Compound	System	Method	Remark	E_vac at the face with positive polarisation charge referenced to E_vac at the face with negative polarisation charge [eV]
free-standing (001) slab of polar orthorhombic (Pca21) HfO2 with 6 cation layers	polar axis c, 1×2 cell, with 3 × (F⁻ added on the positive face and O replaced by F on the negative face) per 52 Å² cell	r2SCAN on r2SCAN+rVV10 geometries	not checked against measurements; it may have no barrier to the lower form; only metastable	-0.14